As₂Ca₂Cd (#8) was studied in DFT-r2SCAN, where its bulk modulus equals 50 GPa.
GaTi7N8 (Fm-3m) was studied in DFT-r2SCAN, where its bulk modulus equals 288 GPa.
Within DFT-PBEsol, Sc3Bi2S (Immm) is found to have a bulk modulus of 74 GPa.
Within DFT-r2SCAN, Co₄Zn (#87) is found to have a bulk modulus of 187 GPa.
Co₃NbTi₂ (#74) was studied in DFT-r2SCAN, where its bulk modulus equals 172 GPa.
BCoFe (#69) was studied in DFT-r2SCAN, where its bulk modulus equals 263 GPa.
BaCaGa₄O₈ (#44) was studied in r2SCAN+rVV10, where its bulk modulus equals 96 GPa.
Within DFT-PBEsol, Al5Se8 (F-43m) is found to have a bulk modulus of 57 GPa.
YZrF7 (P21) was studied in DFT-r2SCAN, where its bulk modulus equals 52 GPa.
Al16Ti7RuO40 (Fmm2) was studied in DFT-r2SCAN, where its bulk modulus equals 202 GPa.
LiScTe₂ (#164) was studied in DFT-r2SCAN, where its bulk modulus equals 37 GPa.
CuPdSr₂ (#11) was studied in r2SCAN+rVV10, where its bulk modulus equals 37 GPa.
Sr7Cu8CoO16 (Cm) was studied in r2SCAN+U, where its bulk modulus equals 112 GPa.
CdMoO₆Te (#113) was studied in r2SCAN+U+rVV10, where its bulk modulus equals 68 GPa.
Within DFT-r2SCAN, SbTi₈ (#148) is found to have a bulk modulus of 106 GPa.
Within DFT-r2SCAN, Ni₁₂P₇Sc₂ (#174) is found to have a bulk modulus of 195 GPa.
O₄SrY₂ (#62) was studied in DFT-r2SCAN, where its bulk modulus equals 121 GPa.
La₄Te₇Y (#12) was studied in r2SCAN+rVV10, where its bulk modulus equals 49 GPa.
Within DFT-r2SCAN, ThSi (Pnma) is found to have a bulk modulus of 99 GPa.
MoReTa₂ (#225) was studied in DFT-r2SCAN, where its bulk modulus equals 271 GPa.
Within DFT-r2SCAN, MoSi2-type PdZr₂ (#139) is found to have a bulk modulus of 130 GPa.
CaCu₃Se₃ (#148) was studied in r2SCAN+rVV10, where its bulk modulus equals 58 GPa.
ordered ZnSe₀.₂S₀.₈ (#160) was studied in r2SCAN+rVV10, where its bulk modulus equals 78 GPa.
AlGe₂U (#123) was studied in DFT-r2SCAN, where its bulk modulus equals 92 GPa.
Within r2SCAN+U, Fe₄Mg₃O₂₄V₆ (#2) is found to have a bulk modulus of 97 GPa.
BiMn₁₆O₄₈Si₁₅ (#1) was studied in r2SCAN+U, where its bulk modulus equals 90 GPa.
Fe₃Ni (#65) was studied in DFT-r2SCAN, where its bulk modulus equals 182 GPa.
Within DFT-r2SCAN, Ho₃NOSe₂ (#12) is found to have a bulk modulus of 84 GPa.
Within DFT-r2SCAN, Cu₅MnPt₂ (#55) is found to have a bulk modulus of 180 GPa.
Al₂SeTe₂ (#9) was studied in DFT-r2SCAN, where its bulk modulus equals 26 GPa.
Al₂O₆Sr₃ (#148) was studied in DFT-r2SCAN, where its bulk modulus equals 104 GPa.
beta-Ag₂MoO₄ was studied in DFT-r2SCAN, where its bulk modulus equals 84 GPa.